Q: What does DFT-r2SCAN give for AgGaOS (P21/c)?
A: The magnetic moment per atom is 0.00 μB/atom.

Q: What does r²SCAN+D4 give for CuSb2Te (R-3m)?
A: The magnetic moment per atom is 0.00 μB/atom.

Q: What does HSE06+D3 give for ZnBeTeSe (R3m)?
A: The magnetic moment per atom is 0.00 μB/atom.

Task: estimate the r²SCAN+rVV10 result for Co2Sn3Te3 (R32).
Answer: magnetic moment per atom 0.00 μB/atom

Q: What does DFT-r2SCAN give for Ba4Sr4Y4Al3SiO17N2F (P1)?
A: The magnetic moment per atom is 0.00 μB/atom.

Q: What does DFT-HSE06 give for CaZr(SO4)F4 (I-4)?
A: The magnetic moment per atom is 0.00 μB/atom.

Task: estimate the DFT (LDA) result for Sc7WN9 (R3).
Answer: magnetic moment per atom 0.00 μB/atom

Q: What does r²SCAN+rVV10 give for Mg3Sb2 (P-3m1)?
A: The magnetic moment per atom is 0.00 μB/atom.

Q: What does r²SCANh give for TlAgZn14S16 (P-4m2)?
A: The magnetic moment per atom is 0.00 μB/atom.

Q: What does r²SCAN+U give for Fe7CrMo12O48 (R3) (remark: the magnetic order is undecided)?
A: The magnetic moment per atom is 0.18 μB/atom.

Task: estimate the r²SCAN+rVV10 result for GaSiSe (R-3m).
Answer: magnetic moment per atom 0.00 μB/atom

Task: estimate the r²SCAN+rVV10 result for CsZr12Si12Te7Se5I (Amm2).
Answer: magnetic moment per atom 0.00 μB/atom

Q: What does r²SCAN+rVV10 give for Sr2PBr (R-3m)?
A: The magnetic moment per atom is 0.00 μB/atom.

Task: estimate the DFT-HSE06 result for tetragonal Y2Ge2O7.
Answer: magnetic moment per atom 0.00 μB/atom

Q: What does r²SCAN+rVV10 give for GaSi2As (R3m)?
A: The magnetic moment per atom is 0.00 μB/atom.

Q: What does DFT-r2SCAN give for Hf7TeO16 (P1)?
A: The magnetic moment per atom is 0.00 μB/atom.